the gas-phase reaction Ru(C2H5)Cp(CO)2 + Si(NH2)4 → Ru(C2H5)(NH2)(CO)2 + Si(NH2)3(cyclo[CHCHCHCHCH]) (second reactant: a molecular model of an amino group; surface modeled: silicon nitride) was studied in r2SCAN-D4//ωB97X-D3(BJ) (remark: not checked against measurements; another of the model's groups binds in the highest saddle, which may lie too low), where its transition-state enthalpy at 298 K (relative to the separated reactants, singlet path, step 1 of 2) equals 97.8 kJ/mol.
the gas-phase ligand exchange Sc(Me-amd)Cp2 + BH3 → ScHCp2 + BH2N(C(CH3)(NCH3))(CH3) (Me-amd: N,N'-dimethylacetamidinate) was studied in ωB97M-V//ωB97X-D3(BJ) (remark: not checked against measurements), where its transition-state enthalpy at 298 K (relative to the separated reactants, singlet path, step 2 of 2) equals 40.2 kJ/mol.
Within ωB97M-V//ωB97X-D3(BJ), the silyl-transfer reaction IrCl(CO)₃ + SiHCl₃ → Ir(SiCl₃)(CO)₃ + HCl in the gas phase (remark: not checked against measurements) is found to have a transition-state enthalpy at 298 K (relative to the separated reactants, singlet path, step 2 of 2) of 40.7 kJ/mol.
Within PBE0-D3(BJ)//ωB97X-D3(BJ), the gas-phase ligand exchange RhCl(CO)2 + SiF4 → RhF(CO)2 + SiClF3 (remark: not checked against measurements) is found to have a transition-state enthalpy at 298 K (relative to the separated reactants, singlet path, step 1 of 2) of -2.6 kJ/mol.
Within PW6B95-D3(BJ)//ωB97X-D3(BJ), the gas-phase ligand exchange Ni(dmap)2 + Si2H6 → NiH(dmap) + CH3N(CH3)CH2CH(CH3)OSiH2SiH3 (dmap: 1-dimethylamino-2-propoxide) (remark: not checked against measurements) is found to have a transition-state enthalpy at 298 K (relative to the separated reactants, triplet path, step 1 of 2) of 3.7 kJ/mol.
the gas-phase oxygen transfer Ir(EtCp)(CO) + N2O → IrO(EtCp)(CO) + N2 was studied in r2SCAN-D4//ωB97X-D3(BJ) (remark: the same calculation in ωB97M-V missed its lab check on activation energies; strong spin-orbit coupling is left out; a far lower saddle may exist), where its transition-state enthalpy at 298 K (relative to the separated reactants, singlet path, step 1 of 2) equals -41.2 kJ/mol.
Within PBE0-D3(BJ)//ωB97X-D3(BJ), the gas-phase protolysis Ru(CH3)Cp(CO)2 + HBr → RuCpBr(CO)2 + CH4 (remark: the same calculation in ωB97M-V missed its lab check on activation energies) is found to have a transition-state enthalpy at 298 K (relative to the separated reactants, singlet path, step 1 of 2) of 61.0 kJ/mol.
Within PW6B95-D3(BJ)//ωB97X-D3(BJ), the gas-phase ligand exchange TaH3Cp2 + Zn(C2H5)2 → TaH2(C2H5)Cp2 + ZnH(C2H5) (remark: not checked against measurements; part of the path wasn't followed, so the barrier may be higher) is found to have a transition-state enthalpy at 298 K (relative to the separated reactants, singlet path) of 69.3 kJ/mol.
Within ωB97M-V//ωB97X-D3(BJ), the ligand-exchange pathway from RuF₅ + SiH₂I₂ to RuF₄I + SiH₂FI in the gas phase (remark: not checked against measurements; DFT didn't confirm the whole path) is found to have a transition-state enthalpy at 298 K (relative to the separated reactants, quartet path, step 3 of 3) of -100.6 kJ/mol.
Within PBE0-D3(BJ)//ωB97X-D3(BJ), the gas-phase addition of BH₃ to Nb((CH₃)₃CN)(N(CH₃)₂)3 giving NbH(BH₂NC(CH₃)₃)(N(CH₃)₂)3 (remark: not checked against measurements; part of the path wasn't followed, so the barrier may be higher; a lower saddle may exist) is found to have a transition-state enthalpy at 298 K (relative to the separated reactants, singlet path, step 2 of 2) of -97.1 kJ/mol.
the gas-phase ligand exchange Mo((CH3)3CN)2(N(CH3)2)2 + AlH3 → MoH((CH3)3CN)2(N(CH3)2) + AlH2(N(CH3)2) was studied in PW6B95-D3(BJ)//ωB97X-D3(BJ) (ωB97X-V for some structures) (remark: not checked against measurements), where its transition-state enthalpy at 298 K (relative to the separated reactants, singlet path, step 2 of 2) equals -119.1 kJ/mol.
Within PBE0-D3(BJ)//ωB97X-D3(BJ), the gas-phase insertion B(CH3)3 + GeH2 → CH3B(CH3)GeH2CH3 (remark: the same calculation in ωB97M-V missed its lab check on activation energies) is found to have a transition-state enthalpy at 298 K (relative to the separated reactants, singlet path, step 2 of 2) of -70.8 kJ/mol.
Within PBE0-D3(BJ)//ωB97X-D3(BJ), the gas-phase oxygen atom transfer reaction RhCl(PF₃)₂ + N₂O → RhOCl(PF₃)₂ + N₂ (remark: the same calculation in ωB97M-V missed its lab check on activation energies; a lower saddle may exist; part of the path wasn't followed, so the barrier may be higher; a far lower saddle may exist) is found to have a transition-state enthalpy at 298 K (relative to the separated reactants, triplet path) of 159.6 kJ/mol.